## adsorbate-free GaP(001) in the 2×4 mixed-dimer structure, neutral Zn atom on Ga's site, surface cell area 2.36 nm²
r2SCAN+rVV10 results
average Zn–host bond length in the topmost atomic layer: 2.43 Å
mean length of the Zn atom's bonds to the host (in the second atomic layer (a fourfold site next to one cation)): 2.42 Å
mean length of the Zn atom's bonds to the host (in the second atomic layer (a fourfold site next to two cations)): 2.46 Å
mean length of the Zn atom's bonds to the host (in the second atomic layer (a threefold site next to one cation)): 2.46 Å
mean length of the Zn atom's bonds to the host (in the fourth atomic layer): 2.40 Å
d_avg of the Zn–host bonds with Zn in atomic layer 6: 2.35 Å